osmium (space group P6_3/mmc), Bi impurity
functional: r2SCAN
remark: this method missed its lab check on differences between solutes
equilibrium activation energy of diffusion by vacancies, from its most stable site: 5.53 eV